First-principles data

DFT (LDA) run on SiO₂ [#141] finished: effective mass of electrons = 0.43 m_e; vs lab value: SiO2 (amorphous): electron mass 0.5 m_e (film, tunnelling effective mass, thermally grown thin oxide, Fowler-Nordheim tunnelling)
MS2 run on YRhH₆ [#166] finished: effective mass of electrons = 0.60 m_e